According to rSCAN, GeSi₃ (space group P-4m2) (+0.75% equibiaxial strain in (001)) has a mean atomic volume of 20.9 Å³/atom.